| formula | symmetry | case | observed | method | remark | result |
|---|---|---|---|---|---|---|
| NiAs-type BaO | - | -0.8% biaxial strain in the (11-20) plane | - | DFT-LDA | - | volume per atom 19.4 Å^3/atom |
| FePd3 | P4/mmm | - | - | rVV10 | - | volume per atom 15.0 Å^3/atom |
| MoCrW | P-4m2 | - | - | DFT (PBEsol) | - | density of states N(E) averaged over approximately EF ± 0.4 eV 1.226 states/eV per atom |
| HfCuGa | P-62m | - | - | OFR2 | - | density of states N(E) averaged over approximately EF ± 0.2 eV 0.274 states/eV per atom |
| Zr2PtSiGe | I4/m | - | - | DFT (r2SCAN) | - | density 9.185 g cm⁻³; mean nearest-neighbour (NN) spacing 2.556 Å; a-axis lattice constant 9.150 Å; unit-cell parameter c 8.262 Å; average Zr-site bond length (15 nearest neighbors) 3.086 Å |
| Ba4TiRuO8 | Cmmm | -1% uniaxial strain along [010] | - | hybrid DFT (HSE06) | - | longest Ba bond length in the first coordination shell 2.855 Å |
| ZrIr7 | Fm-3m | +1% uniaxial strain along [110] | - | DFT (PBEsol) | - | volume per atom 14.7 Å^3/atom |
| C4H10O | P1 | - | - | r²SCAN+D3(BJ) | doubtful | harmonic mean of the directional hole effective masses 8.742 mₑ |
| ZrWGe | I4/mmm | - | - | MACE-MPA-0 (machine-learned potential) | - | lowest zone-center optical phonon frequency (negative if imaginary) 94.97 cm-1 |
| NiSi | Pmmn | +3.38% shear strain between [001] and [010] | - | PBEsol+DMFT | - | maximum long-time d-shell magnetic moment in the paramagnetic phase 0.000 μB; largest instantaneous d-shell magnetic moment 0.968 μB; quasiparticle mass enhancement 1.112 |
| HfPtSi | P-62m | - | - | DFT (PBEsol) | - | lowest zone-center optical phonon frequency (negative if imaginary) 61.55 cm-1 |
| Ni2Co7 | Immm | +1% biaxial strain in the (100) plane | - | DFT (PBEsol) | - | a-axis lattice constant 2.431 Å; unit cell dimension b 3.506 Å; unit-cell parameter c 22.28 Å; density 9.268 g cm⁻³; mean nearest-neighbour (NN) spacing 2.431 Å; shortest center-to-vertex distance in the Co coordination polyhedron 2.431 Å |
| N | P63/mmc | at 1 GPa | N2 (solid) at ambient pressure: refractive index = 1.22 (4 K) | HSE06+BSE | - | lowest direct exciton binding energy 5.482 eV; lowest bright exciton energy 7.320 eV; photon energy at which the absorption coefficient reaches 10 μm⁻¹ 7.163 eV; spectral reflectance at 589 nm 3.222 %; optical constant n at 589 nm 1.438 |
| MnRh2In | P4/mmm | -2% biaxial strain in the (001) plane | - | PBEsol+DMFT | - | computed band gap Eg 0.00 eV |
| La2YO2 | I4/mmm | - | - | hybrid DFT (HSE06) | - | Hill shear modulus 20.61 GPa; polycrystalline Young's modulus (Hill) 53.22 GPa; single-crystal elastic constant C11 78.91 GPa; single-crystal elastic constant C12 35.50 GPa; single-crystal elastic constant C13 21.65 GPa; single-crystal elastic constant C33 69.71 GPa |
| CrMoIr2 | P2/m | on the lattice of CrFeIr2 | - | DFT (r2SCAN) | - | density of states N(E) averaged over approximately EF ± 0.2 eV 0.670 states/eV per atom |